| formula | case | method | remark | interatomic Ge-F distance in the activated complex (bond made by the reaction) [Å] | Ge-Ge interatomic distance at the saddle point, a bond the reaction breaks [Å] | lower bound on the imaginary frequency of the transition state [cm^-1] |
|---|---|---|---|---|---|---|
| dimer-reconstructed Ge(100)-(2×1) surface with each dimer atom capped by one Br | etch step (*Ge)GeBr3 + F(g) → *Ge• + GeBr3F(g) (F• breaking the last Ge-Ge back bond; once the site has reacted with 2 Br2), 1.28 nm² surface cell | r2SCAN+rVV10 | includes the strain of a crowded layer | 2.45 | 2.68 | 109 |